MACE-MPA-0 (machine-learned potential) predicts that triclinic MnPd4Ni [P-1] has a Hill shear modulus of 49.80 GPa, a modulus of elasticity (Hill average) of 134.4 GPa, a highest Gamma-point phonon wavenumber of the calculated cell of 210.8 1/cm, a ν_VRH of 0.349, a vL (polycrystal) of 4.591 km s⁻¹ and an isotropic aggregate VS of 2.211 km s⁻¹.
HSE06 gives cubic Cs2PdF6 [Fm-3m] a bulk modulus B0 of 15 GPa.
r2SCAN predicts that orthorhombic CuHg2GaS4 [Aem2] has a formation energy of -0.45 eV per atom.
PBEsol gives trigonal Ba2NiLi3Si2 [P3m1] an average DOS within approximately ±0.2 eV of the Fermi level of 0.456 states/eV per atom, a Hill shear modulus of 16.10 GPa, a modulus of elasticity (Hill average) of 42.49 GPa, a C11 of 91.47 GPa, a C12 of 28.70 GPa and a C13 of 12.83 GPa.